First-principles data

Calculations on Sc-substituted GaN in the rocksalt structure (Sc cation-site fraction 58.3%) (fully relaxed Sc$_{28}$Ga$_{20}$N$_{48}$ supercell, one special quasi-random structure) with r2SCAN yield a lattice constant a of 4.394 Å.

Calculations on B3-type GaN with cation-site occupancies of 33.3% Ca and 16.7% Ta (fully relaxed Ga$_{24}$Ca$_{16}$Ta$_{8}$N$_{48}$ supercell, one special quasi-random structure) with r2SCAN (remark: not checked against measurements) yield a lattice constant a of 4.809 Å.